First-principles data

We ran MS0 on hexagonal Y2NiGe3 in P6/mmm (under biaxial strain of +3% in the (11-20) plane) and found that its DOS within ~0.4 eV of EF is 0.379 states/eV per atom.
We ran PBEsol+SOC on TaPt4Se8Te2 in P3m1 and found that its DOS within ~0.4 eV of EF is 0.393 states/eV per atom.
When orthorhombic MnFeSn in Pnma (under biaxial strain of -2.4% in the (001) plane) is calculated with DFT-PBEsol, the DOS within ~0.4 eV of EF is 0.811 states/eV per atom, the electron spin polarization in an energy window around EF is -34.73 %, the max. atomic spin moment ms is 2.650 Bohr magnetons, the strain energy per atom is 13.90 meV/atom and the mean in-plane stress σ∥ (positive = tensile) is -6.586 GPa.
When rhombohedral Ag8In3Sn in R3m (under uniaxial strain of +3% in the [0001] direction) is calculated with DFT-HSE06 (remark: doubtful), the DOS within ~0.4 eV of EF is 0.312 states/eV per atom.
We ran WC on orthorhombic SrAuIn in Pnma (ε_biax = +2.25% in the (001) plane, all other strains zero) and found that its DOS within ~0.4 eV of EF is 0.519 states/eV per atom.
We ran DFT-HSE06 on tetragonal Zr8Ru3Pd in P4/mmm and found that its DOS within ~0.4 eV of EF is 0.652 states/eV per atom.
We ran DFT-r2SCAN on trigonal BaMoWO6 in P312 and found that its DOS within ~0.4 eV of EF is 0.266 states/eV per atom, its electron spin polarization in an energy window around EF is 99.23 % and its max. atomic spin moment ms is 1.572 Bohr magnetons.
When rhombohedral Y5Ti3N8 in R-3m (under uniaxial strain of +1.6% in the [1-100] direction, other dimensions fixed) is calculated with HISS, the DOS within ~0.4 eV of EF is 0.218 states/eV per atom, the strain energy per atom is 4.042 meV/atom and the uniaxial tensile stress (negative in compression) is 6.507 GPa.
When orthorhombic WTi3O8 in Immm (under biaxial strain of +2.4% in the (001) plane) is calculated with DFT-r2SCAN (remark: doubtful: the average over energy may be far from the value at the Fermi level itself, and can even change the other way), the DOS within ~0.4 eV of EF is 0.388 states/eV per atom.
When MgAg2GeSe4 in Ama2 is calculated with DFT-PBEsol (remark: doubtful: it relaxed to a cell whose proportions differ from the given one's by over 8%), the DOS within ~0.4 eV of EF is 0.385 states/eV per atom and the energy per atom referenced to the I-42m atomic arrangement is 84.88 meV/atom.
We ran optB86b-vdW on Ag2CoAu9 in C2/m and found that its DOS within ~0.4 eV of EF is 0.522 states/eV per atom, its electron spin polarization in an energy window around EF is -45.13 % and its max. atomic spin moment ms is 1.759 Bohr magnetons.
We ran HSEsol on tetragonal Ag2PdAuSn2 in P4/nmm (in the Cu2PdAuSn2 lattice) and found that its DOS within ~0.4 eV of EF is 0.259 states/eV per atom.